Calculated properties

Crystal & Symmetry & Theory & Volume [Å³/atom] \\
\hline
Ga₂BiI & P3m1 & rVV10 & 37 \\